First-principles data

| Compound | Symmetry | Case | Theory | Remark | E_surf [J/m²] | expt. |
|---|---|---|---|---|---|---|
| In2PAs | P3m1 | (11-20) surface, 4.3 Å film | DFT (PBE) | - | 0.38 | - |
| Ta2CuAl | Pmmm | (110) surface, 4.6 Å film | PET-MAD-S 1.6 (machine-learned potential) | - | 2.07 | - |
| wurtzite zinc telluride (11-20) | P6_3mc | 8.6 Å slab | PET-OMAD-S+D3(BJ) (machine-learned potential) | - | 0.54 | ZnTe (F-43m): surface energy = 0.56 J/m² ((110) face, fracture energy, fracture experiments) |
| Pd2GeSi | Pmn21 | (100) surface, 5.1 Å film | DFT (PBE) | doubtful: it includes the strain energy of another functional's geometry | 1.25 | - |
| bcc Fe | Im-3m | (110) surface, 11.8 Å film | DFT (PBE) | doubtful: it includes the strain energy of another functional's geometry | 2.46 | Fe (Im-3m): mean surface energy = 1.95 J/m² (in ultra high vacuum or helium) |
| Si3C (11-20) | R3m | 3.4 Å slab | DFT-LDA | doubtful: it includes the strain energy of another functional's geometry | 1.00 | - |
| WRuO4 (100) | P-42_1m | 9.5 Å slab | PET-OMat-S (machine-learned potential) | - | 1.50 | - |
| Ba2LaNbO6 | C2/m | (010) surface, 12.3 Å film | SevenNet-l3i5+D3(BJ) (machine-learned potential) | - | 1.16 | - |
| Ni2GeSi (010) | P2_1/m | 5.0 Å slab | MACE-MPA-0 (machine-learned potential) | - | 1.57 | - |
| Y2GaSn2As (010) | Amm2 | 4.4 Å slab | DFT (PBEsol) | doubtful: it includes the strain energy of another functional's geometry | 0.83 | - |
| Li2SiO3 | Cmc21 | (110) surface, 4.6 Å film | PBE+D3(BJ) | doubtful: it includes the strain energy of another functional's geometry | 1.79 | - |
| GaAlAs2 (11-20) | P3m1 | 4.0 Å slab | SevenNet-l3i5+D3(BJ) (machine-learned potential) | - | 0.73 | - |
| ilmenite-type NaNbO3 | R-3 | (10-11) surface, 8.9 Å film | DFT (PBEsol) | - | 0.69 | - |
| B1 lead telluride (110) | - | 11.6 Å slab | PET-MAD-S 1.6 (machine-learned potential) | - | 0.42 | - |
| Zr2NbMoC4 (010) | C2/m | 8.0 Å slab | DFT (PBE) | - | 2.80 | - |
| digallium pentatelluride (100) | I4/m | 3.9 Å slab | r2SCAN+D3(BJ) | doubtful: it includes the strain energy of another functional's geometry | 0.45 | - |